Computed values

H2O2-mediated Sn–O bond scission in the SnO2 model cluster SnF3-OSn(OH)3 in water without cleavage of the etchant's O–O bond, 3 extra explicit H2O, [etchant] = 1 M, incoming ligand coordinates to the metal first by ωB97M-V/SMD//B3LYP-D4 (remark: this method missed its lab check; the metal has fewer neighbors than in many solids, so may react far more easily than its film; the metal may hold too few waters; ωB97M-V's barriers on metals are below measured ones; forms with a further bridge, which can be much lower, were left out) => ΔG‡ at 25 °C (maximum rise in G from the reactants or any prior on- or off-path minimum) 59.4 kJ mol⁻¹, log10 of the pseudo-first-order Eyring rate constant per bond in s⁻¹ at 25 °C and 1 mol/L etchant 2.4
amorphous 2:1:3 indium-gallium-zinc oxide, In atom (with a share of the trapped electrons; neighbours O at 2.06, 2.09, 2.14 and 2.24 Å; nearest metal Zn at 3.13 Å; 2.09 Å from the defect) at an O vacancy (charge 0; the missing O was bonded to 3 In and 1 Zn; nearest metals Zn at 1.9 Å, In at 1.9 Å, In at 2.1 Å, In at 2.3 Å and Ga at 3.3 Å) by r²SCAN ΔSCF (remark: not checked against measurements; a learned potential made the glass) => ΔBE(In 3d) relative to the In mean in the defect-free film -0.10 eV
cubic Y2O3, nearest-neighbor N_O–N_O pair, charge +2, spin 1, about C2 symmetry, nucleus: Y with 5 O at 2.17 to 2.28 Å and 1 N at 2.56 Å, 2.56 Å from the atom with the most spin, mean of 4 alike by r²SCAN on HSE06 geometries (remark: the isotropic part lacks core polarization) => ⁸⁹Y isotropic hyperfine coupling constant -10.1 MHz, Y-89 axial HFCC b (A∥ = a_iso + 2b) -1.44 MHz
Si2CN4 (Aea2), Ar_i, chemical potentials referenced to the elemental phases by rev-vdW-DF2 with HSE06 band edges (remark: a lower state may be missing; not checked against measurements) => midgap formation energy 0.82 eV, lowest-formation-energy charge state at midgap 0.00 e
polar Pca2₁ HfO2 containing Ho on 6.25% of cation sites together with compensating O-site vacancies on 1.56% of O sites, fully relaxed, one Hf30Ho2O63 special quasirandom structure (SQS), single-domain, x_1 along the long axis and x_3 along P, with P referenced to fluorite by r²SCAN (remark: not checked against measurements) => piezoelectric coefficient e33 -1.22 C/m2, piezoelectric coefficient e31 -1.61 C/m2, piezoelectric coefficient e32 -1.40 C/m2, piezoelectric coefficient e15 -0.25 C/m2, piezoelectric coefficient e24 0.59 C/m2
TaN (P-62m), Sn_Ta, energetically preferred site among the inequivalent ones by PBEsol on r²SCAN geometries (remark: not checked against measurements; may not be converged with the cell's size) => Sn impurity formation energy, referenced to bulk Sn and bulk Ta 3.91 eV
TiN/o-ZrO2/TiN stack in short circuit ((001)-oriented Pca2_1 film, Ti-terminated (111) electrodes), 8 cation planes thick, rock-salt TiN strained to fit the film, abrupt single-domain model, polarization counted from cubic fluorite, with 1/2 O removed for each outermost cation at its top interface, polarized toward the top interface by r²SCAN+rVV10 (remark: not checked against measurements; a band edge is near the Fermi level in r2SCAN+rVV10, so carriers may spill into the film) => out-of-plane polarisation at the film centre normalised to the bulk value 85 %
indium zinc oxide (amorphous, 1 In per 2 Zn), O atom (bonded to 1 In and 3 Zn; 3.50 Å from the defect) at an O vacancy holding one H (charge -1; as H on metal; the missing O was bonded to 4 Zn; nearest metals Zn at 1.6 Å, Zn at 1.6 Å, Zn at 1.8 Å, Zn at 2.1 Å and Zn at 3.3 Å) by HSE06 on r²SCAN geometries (remark: such values missed their lab check; a learned potential made the glass; it may ionize in a larger cell; metals trap two of the electrons, and in HSE06 such forms are almost never as stable as charge +1) => C_Q (e²qQ/h) of ¹⁷O 1.54 MHz